Calculated properties

According to r2SCAN, Zr2TiNbN in P4/mmm, No. 123 has a nearest-neighbour Ti–N distance of 2.01 Å, a nearest-neighbour Zr–N distance of 2.29 Å and a nearest-neighbour Zr–Nb distance of 3.05 Å.
At the r2SCAN+rVV10 level, Na2SrPbCl6 in R3 shows a nearest-neighbour Na–Cl distance of 2.72 Å, a nearest-neighbour Sr–Cl distance of 2.87 Å and a nearest-neighbour Pb–Cl distance of 2.89 Å.
At the r2SCAN+U level, GaAl2VO6 in R3 shows a nearest-neighbour Al–O distance of 1.85 Å, a nearest-neighbour Ga–O distance of 1.93 Å and a nearest-neighbour V–O distance of 1.97 Å.
According to r2SCAN+U, Cu3Ni(OH)6Br2 in R-3m, No. 166 has a nearest-neighbour O–H distance of 0.98 Å, a nearest-neighbour Cu–O distance of 1.99 Å, a nearest-neighbour Ni–O distance of 2.10 Å and a nearest-neighbour H–Br distance of 2.17 Å.
According to r2SCAN+rVV10, Hg3In4Cl4 in Amm2, No. 38 has a nearest-neighbour In–Cl distance of 2.86 Å and a nearest-neighbour Hg–In distance of 3.23 Å.
At the r2SCAN level, Ba2Pd4GaAs3 in P-4m2, No. 115 shows a nearest-neighbour Pd–As distance of 2.58 Å, a nearest-neighbour Pd–Ga distance of 2.58 Å and a nearest-neighbour Ba–Pd distance of 3.42 Å.
According to r2SCAN, Cu2AlBS4 in I-4 has a nearest-neighbour B–S distance of 1.95 Å, a nearest-neighbour Al–S distance of 2.26 Å and a nearest-neighbour Cu–S distance of 2.27 Å.
At the r2SCAN level, LaYNi2Si4 in Amm2 shows a nearest-neighbour Ni–Si distance of 2.25 Å, a nearest-neighbour Y–Si distance of 3.06 Å and a nearest-neighbour La–Si distance of 3.09 Å.